Formula, System, Method, Mean bond length from Fe to the ligand's carboxyl O [Å], Mean bond length from Fe to the ligand's amine N [Å], Mean bond length from Fe to hydroxide [Å], Number of hydrogen bonds donated to the outer waters, Number of hydrogen bonds accepted from the outer waters
[Fe(C10H12N2O8)(OH)]²⁻ anion in water, "pentagonal bipyramidal, sextet, ligand bound by 2 amine N and 4 carboxyl O; ligand, in any protonation state: ethylenediaminetetraacetate", B3LYP-D4/C-PCM with 12 explicit outer waters, 2.079, 2.430, 1.990, 0.00, 9